{"compound": "monoclinic VPO4·2H2O", "space_group": "P21/c, monoclinic", "method": "r2SCAN+U", "average volume per atom [A^3/atom]": 9.4}
{"compound": "Zr4GaSnN2", "space_group": "P-6m2", "method": "DFT (r2SCAN)", "unscreened Drude plasma energy [eV]": 4.50, "lowest of the three principal unscreened plasma energies [eV]": 3.08, "lowest plasmon frequency [eV]": 14.80, "opaque-surface solar absorptance α_sol [%]": 42, "fraction of daylight transmitted by a 10-nm-thick film [%]": 21, "spectral extent of optical hyperbolicity [eV]": 0.00}
{"compound": "cubic MgBa2PoO6", "space_group": "Fm-3m, cubic", "method": "DFT (r2SCAN)", "distance between the nearest polonium and oxygen atoms [Å]": 2.04, "distance between the nearest magnesium and oxygen atoms [Å]": 2.11, "distance between the nearest barium and oxygen atoms [Å]": 2.93}
{"compound": "Ni2RhPt", "space_group": "I-4m2", "method": "DFT (r2SCAN)", "unscreened Drude plasma energy [eV]": 4.89, "lowest of the three principal unscreened plasma energies [eV]": 4.17, "−ε1/ε2 at 633 nm": 0.64, "opaque-surface solar absorptance α_sol [%]": 28, "fraction of daylight transmitted by a 10-nm-thick film [%]": 15, "spectral extent of optical hyperbolicity [eV]": 0.00}
{"compound": "monoclinic PuBi2K3Se6", "space_group": "C2/m, monoclinic", "method": "r2SCAN+rVV10", "m*_DOS (electrons) [m_0]": 11, "effective density of states in the conduction band at 300 K [cm^-3]": 9.6e+20, "CB1–CB2 separation within the CBM spin channel [eV]": 0.00, "energy separation to the opposite-spin conduction band minimum [eV]": 0.44, "valence-band density-of-states effective mass [m_0]": 20, "effective density of states for holes at T = 300 K [cm^-3]": 2.2e+21}
{"compound": "RaSrO2", "space_group": "R-3m", "method": "DFT (r2SCAN)", "occupation n_2p per O atom": 5.4, "band center ε_2p − E_VBM of occupied O states [eV]": -0.74}
{"compound": "hexagonal Al2RuHf6", "space_group": "P-62m, hexagonal", "method": "DFT (r2SCAN)", "C11 [GPa]": 201, "C12 [GPa]": 98.3, "C13 [GPa]": 79.9, "C33 [GPa]": 206, "C44 [GPa]": 75.4}
{"compound": "Ti3P-type Ta3Ge", "method": "DFT (r2SCAN)", "remark": "metallic, and in good metals electrons carry most of the heat", "Pugh's ratio B/G": 2.57, "longitudinal acoustic velocity [km s⁻¹]": 4.68, "transverse wave speed cT [km s⁻¹]": 2.37, "mean sound speed [km s⁻¹]": 2.65, "TD [K]": 306, "κL,min [W m⁻¹ K⁻¹]": 0.78}